DFT results

At the r2SCAN+rVV10 level, the etch step (*N)3SiF + COF2(g) → (*N)2SiF2 + *N(COF) (COF2 breaking the Si-N back bond) on non-crystalline Si3N4 with areal densities of 4.3 fluorine atoms/nm² and 4.3 NH groups/nm² (at the silicon atom that originally has one 1.58 Å Si-F bond and 1.73, 1.77 and 1.80 Å Si-N bonds, losing the 1.77 Å bond, 1.16 nm² per cell) (remark: not checked against measurements; one patch of a glass that a learned potential made; one site of one small amorphous model; the surface is metastable, as it has a lower form) shows a reactant adsorption energy (negative if bound) of -0.60 eV and a reaction energy from separated reactants to product at the most favorable site found of -1.50 eV.
According to HSE06-D3(BJ)//r2SCAN+rVV10, the reaction BH3(g) → BH2* + H* (dissociative adsorption; BH2 goes to the C atom and H to the Si atom) at two bonded surface atoms (bare Si and bare C) on otherwise H-passivated 4H-SiC(11-20) (1.07 nm² supercell) (remark: not checked against measurements; the adsorbed state is at another site) has an adsorption energy before reaction (negative if bound) of -1.02 eV.
According to ωB97M-V//r2SCAN+rVV10, the reaction O-H* + MoO2Cl2 → O-MoO2Cl* + HCl (first ligand exchange) on GaN(0001), with OH on three in four of the top Ga atoms and H2O on the rest (1.05 nm² cell) (remark: not checked against measurements; other bonds change too; the polar slab has an unscreened field) has an adsorption energy before reaction (negative if bound) of -1.22 eV, an overall reaction energy, from separated reactants to separated products of -0.19 eV, an energy of reaction from isolated reactants to adsorbed products, before any product desorbs of -0.54 eV and a desorption energy E_des (gaseous product) of 0.34 eV.
According to HSE06-D3(BJ)//r2SCAN+rVV10 with a ωB97M-V cluster correction, the etch step (*O)SiF3 + CHF3(g) → *OCHF2 + SiF4(g) (CHF3 breaking the last Si-O back bond; once the site has reacted with 1 HF) on a-SiO2 with 4.1 F atoms/nm² (surface Si with pre-reaction bonds to F of 1.56, 1.57 and 1.57 Å and to O of 1.61 Å, of which the 1.61 Å one breaks, lateral cell area 1.45 nm²) (remark: not checked against measurements; one patch of a glass that a learned potential made; one site of one small amorphous model; the surface is metastable, as it has a lower form) has a reactant adsorption energy (negative if bound) of -0.18 eV, an energy of the separated products relative to the separated reactants of 0.00 eV, a ΔE_rxn from isolated reactants to adsorbed products (before desorption) of -0.23 eV and a desorption energy E_des of the volatile product of 0.23 eV.
At the HSE06-D3(BJ)//r2SCAN+rVV10 level, the reaction SiCl4(g) → SiCl3* + Cl* (dissociative adsorption) at two neighbouring atoms of a step's edge (bare Si and bare Si) on H-covered Si(001)-(2×1) with unrebonded SB step edges, apart from the reacting sites (4.73 nm² supercell) (remark: not checked against measurements) shows an adsorption energy before reaction (negative if bound) of -0.54 eV and a product energy referenced to the separated reactants of -2.49 eV.
At the rev-vdW-DF2//r2SCAN+rVV10 level, the reaction MoO2Cl2 → MoO2Cl* + Cl* (dissociative adsorption) on bare hexagonal La2O3(0001) (1.20 nm² cell) (remark: not checked against measurements) shows an adsorption energy before reaction (negative if bound) of -2.21 eV and a product energy referenced to the separated reactants of -2.71 eV.
At the rev-vdW-DF2//r2SCAN+rVV10 level, the reaction SiH4(g) → SiH3* + H* (dissociative adsorption; SiH3 goes to the Ge atom and H to the Si atom) at two neighbouring rebonded atoms at a step's foot (bare Si and bare Ge) on otherwise H-covered Si(001)-2×1 with rebonded SB steps (4.73 nm² cell) (remark: not checked against measurements) shows an adsorption energy before reaction (negative if bound) of -0.51 eV and a product energy referenced to the separated reactants of -2.20 eV.
At the rev-vdW-DF2//r2SCAN+rVV10 level, the reaction SiH4(g) → SiH3* + H* (dissociative adsorption) at the two atoms of one dimer (bare Si and bare Si) on clean Si(001)-(2×1) with one subsurface P atom just below the reaction site (2.36 nm² supercell) (remark: not checked against measurements) shows an adsorption energy before reaction (negative if bound) of -0.29 eV and a product energy referenced to the separated reactants of -2.05 eV.
At the ωB97M-V//r2SCAN+rVV10 level, the reaction O-H* + Ir(acac)3 → O-Ir(acac)2* + Hacac (first ligand exchange) on hydroxylated monoclinic HfO2(-111) with 2.3 terminal and 2.3 bridging OH/nm² (1.31 nm² supercell) (remark: not checked against measurements; a structure isn't fully relaxed; that state lies past the path's highest saddle) shows an adsorption energy before reaction (negative if bound) of -2.44 eV.
According to ωB97M-V//r2SCAN+rVV10, the reaction O-SiMe3* + ZnEt2 → O-ZnEt* + SiMe3Et (inhibitor's displacement; following O-H* + SiMe3(NMe2) → O-SiMe3* + HNMe2; the grafted Si is bonded to one O of the surface) on (0001)-oriented α-Al2O3 with a hydroxylated surface, 15.3 bridge-bonded OH per nm² (1.37 nm² supercell) (remark: not checked against measurements) has an adsorption energy before reaction (negative if bound) of -0.86 eV, an overall reaction energy, from separated reactants to separated products of -0.01 eV, a reaction energy for the lowest-energy site found, between separated reactants and separated products of -0.31 eV, an energy of reaction from isolated reactants to adsorbed products, before any product desorbs of -0.61 eV and a desorption energy E_des (gaseous product) of 0.60 eV.
At the rev-vdW-DF2//r2SCAN+rVV10 level, the reaction RuCp2 → Ru(C5H5)* + C5H5* (dissociative adsorption) on Ru(0001) with an ordered (2×2) adlayer of hcp-site O at θ = 1/4 (1.01 nm² supercell) (remark: not checked against measurements) shows an adsorption energy before reaction (negative if bound) of -0.87 eV, a product energy referenced to the separated reactants of -0.71 eV and a reaction energy at the most stable site found, from separated reactants to product of -1.95 eV.
According to r2SCAN+rVV10, the ligand transfer F* + SiCl4 → Cl* + SiFCl3, which hands Cl to a top Al atom (originally bonded to 5 F) on α-AlF3(01-12) at its fivefold site (1.92 nm² cell) (remark: not checked against measurements) has an adsorption energy before reaction (negative if bound) of -0.69 eV and an energy of reaction from the isolated reactants to the adsorbed products, without desorption of -0.62 eV.
At the RPBE//r2SCAN+rVV10 level, the reaction PH2C(CH3)3(g) → PHC(CH3)3* + H* (dissociative adsorption) at two bonded surface atoms (bare Ge and bare Ge) on otherwise H-covered Ge(110) (1.36 nm² cell) (remark: not checked against measurements) shows an adsorption energy before reaction (negative if bound) of -0.25 eV and a product energy referenced to the separated reactants of -0.24 eV.